Computed values

PtPd2 (Cmcm), -3% uniaxial strain along [001] | GGA-PBEsol | DOS within ~0.2 eV of E_F 1.861 states/eV per atom | strain energy 3.868 meV/atom | uniaxial stress (tension positive) -2.816 GPa